| formula | system | method | remark | Zn 2p3/2 core-level shift with respect to the substrate line [eV] |
|---|---|---|---|---|
| adsorbate-free wurtzite-type ZnO(10$\bar{1}$0) | surface Zn atom (bonded to 3 O, and to Cl of the adsorbate; level with the adsorbate-free surface's top heavy atom; one of 2 alike) beside intact adsorbed HfCl4, adsorbed at a surface density of 0.75 × 10¹⁴ per cm² | HSE06 ΔSCF on r²SCAN+rVV10 geometries | its lab check passed, but had no case like this | 0.36 |